type-II clathrate Ge, at a temperature of 300 K by DFT (r2SCAN) => cubic anharmonicity of the forces at classical thermal amplitudes as a percentage of the harmonic term 15, four-phonon percentage of the total scattering rate of heat-carrying phonons 5, percent of lattice heat conduction due to interband phonon tunneling 1